First-principles data

Cd5MgS2Te4 (space group P3m1), phosphorus replacing tellurium (P(Te)) (site 3 of 4), 1 in 12 by r²SCAN -> lattice constant a 4.422 Å, lattice constant c 21.86 Å, mean distance from the doped site to its 4 nearest neighbours 2.499 Å, change in volume per atom -1.961 %
Zr3V2C5 (space group R-3m) by HSE12s -> density of states within about 0.4 eV of the Fermi level 0.247 states/eV per atom
ordered In0.625Ga0.375Te0.125Se0.875 (space group P3m1), neutral antisite tellurium on the gallium sublattice (Te(Ga)) (site 2 of 3), 48-atom cell, from the pure elements by DFT-LDA (remark: doubtful: it includes the strain energy of another functional's geometry) -> defect formation energy 2.12 eV
Y3Fe2B2N3 (space group I4/mmm) by GGA-PBEsol -> density of states within about 0.4 eV of the Fermi level 0.291 states/eV per atom, spin polarisation near the Fermi level -19.12 %, largest spin moment on one atom 1.341 μB
TaRhNiZn (space group I-4m2), Nb substituting for Ta, 1 in 8 by HSE (remark: doubtful: the average over energy may be far from the value at the Fermi level itself, and can even change the other way) -> density of states within about 0.4 eV of the Fermi level 0.302 states/eV per atom
La3AuGa3Ge2 (space group P31m), Zn substituting for Au, 1 in 6 by r²SCAN (remark: doubtful: the cells may differ in a second way, such as a distortion that only some of them made, so their differences needn't come from the stated change) -> density of states within about 0.4 eV of the Fermi level 0.433 states/eV per atom
Al4AuCaGe2 (space group R-3m), indium replacing aluminum (In(Al)) (next to 1 Au and 3 Ge), 1 in 16 by r²SCAN -> lattice constant a 4.202 Å, lattice constant c 32.16 Å, mean distance from the doped site to its 4 nearest neighbours 2.692 Å, change in volume per atom 1.132 %
CoPd2Ni2 (space group I4/mmm), neutral Pd vacancy, 25-atom cell by PBEsol+DMFT -> largest lasting moment of a d shell in the paramagnet 1.865 μB, largest instantaneous moment of a d shell 1.978 μB
Ni3MnMg2 (10-10) surface (space group P63/mmc), 12.7 Å film by r²SCAN -> density of states within about 0.2 eV of the Fermi level 0.511 states/eV per atom, spin polarisation near the Fermi level -26.43 %, largest spin moment on one atom 3.572 μB
D019 GaFe3 by HSEsol -> net moment 2.01 μB/atom
Mo2SiGe3 (space group Cm) by r²SCAN -> energy of formation -0.17 eV/atom
TiHf2SiC4 (11-20) surface (space group P3m1), 8.5 Å film by HISS -> calculated smallest direct gap 1.786 eV
SnHfS3Te (space group P3m1), antimony replacing sulfur (Sb(S)) (site 2 of 3), 1 in 12 by rev-vdW-DF2 (remark: doubtful) -> density of states within about 0.4 eV of the Fermi level 0.300 states/eV per atom
Ni3Pt5Si8 (space group Pm), neutral silicon monovacancy (V(Si)) (site 6 of 8), 32-atom cell by r²SCAN -> density of states within about 0.4 eV of the Fermi level 0.248 states/eV per atom
Sc4PtZn2Ga (space group R-3m) by GGA-PBEsol -> density of states within about 0.4 eV of the Fermi level 0.597 states/eV per atom
ordered Mg0.25Zn0.5Cd0.25S0.25Se0.25Te0.5 (space group P1) by HSE -> density 4.823 g/cm³, mean distance to the nearest neighbour 2.513 Å, lattice constant a 5.999 Å, lattice constant b 6.007 Å, lattice constant c 12.11 Å, mean distance from Cd to its 4 nearest neighbours 2.707 Å
PdSr3P4 (space group Immm) by BEEF-vdW -> density of states within about 0.4 eV of the Fermi level 0.289 states/eV per atom
RhSr2, thin (111)-oriented layer, about 8 Å thick, with Na for the outermost Sr by MS-B86bl -> ionization energy 2.75 eV
CaH2PbO2Br2 (space group Cm), F substituting for O (3-fold site), 1 in 8 by r²SCAN -> substitution energy 1.91 eV
Ni4CaO8 (space group R-3m), phosphorus replacing oxygen (P(O)) (site 2 of 2), 12.5% P by TASK (remark: doubtful: the cells may differ in a second way, such as a distortion that only some of them made, so their differences needn't come from the stated change) -> largest spin moment on one atom 0.797 μB
AlAu2Pd2 (110) surface (space group I4/mmm), 8.2 Å film by DFT-LDA -> calculated band gap 0.00 eV
MnWO4 (space group Cmcm) by PBEsol+DMFT (remark: not the ground state) -> largest lasting moment of a d shell in the paramagnet 4.830 μB, largest instantaneous moment of a d shell 4.848 μB
Ta3B4 (space group Immm), W substituting for Ta (7-fold site), 1 in 15 by GGA-PBEsol -> density of states within about 0.4 eV of the Fermi level 0.282 states/eV per atom
Ga6Ir4Y (001) surface (space group I-42m), 4.6 Å film by r²SCAN+SOC -> density of states within about 0.2 eV of the Fermi level 0.586 states/eV per atom
bismuth pyrotitanate (110) surface (space group C2/m), 11.2 Å film by r²SCAN -> electron affinity 3.44 eV
Al2InSi3C3N3 (space group P31m) by HSE -> energy of formation -0.65 eV/atom
ScSmSi (100) surface (space group I4/mmm), 4.2 Å film by GGA-PBEsol -> density of states within about 0.2 eV of the Fermi level 3.686 states/eV per atom, spin polarisation near the Fermi level 87.75 %, largest spin moment on one atom 5.704 μB
Pd3Ta (10-11) surface (space group P63/mmc), 13.2 Å film by GGA-PBEsol -> work function 4.28 eV
ordered YNiAl0.5Ga1.5 (space group Cm) by GGA-PBEsol -> longitudinal speed of sound in a polycrystal 5.178 km/s, transverse speed of sound in a polycrystal 2.918 km/s, elastic Debye temperature 376.8 K
Ba4Cu4P2SbAs (space group Imm2) by PET-MAD-S 1.6 (machine-learned potential) -> bulk modulus 55 GPa
Zn7Ta (space group Fm-3m), neutral zinc monovacancy (V(Zn)) (next to 2 Ta and 10 Zn), 32-atom cell by HSE -> density of states within about 0.4 eV of the Fermi level 0.263 states/eV per atom
IrCoCuAl (space group F-43m), (110) surface, 6.2 Å film by r²SCAN -> surface energy 1.97 J/m2